{"formula": "PtSe", "sg": "P4_2/mmc", "xc": "r²SCAN", "ratio of bulk modulus to shear modulus": 4.67, "vl [km/s]": 3.80, "transverse elastic wave velocity vt [km/s]": 1.55, "average speed of sound [km/s]": 1.76, "Debye temperature (ΘD) [K]": 188, "glass limit of κ_lat [W/m-K]": 0.49}
{"formula": "Ti3NbIn2", "sg": "Cmmm", "xc": "r²SCAN", "remark": "metallic, and in good metals electrons carry most of the heat", "ratio of bulk modulus to shear modulus": 2.18, "vl [km/s]": 5.19, "transverse elastic wave velocity vt [km/s]": 2.77, "average speed of sound [km/s]": 3.09, "Debye temperature (ΘD) [K]": 349, "glass limit of κ_lat [W/m-K]": 0.86}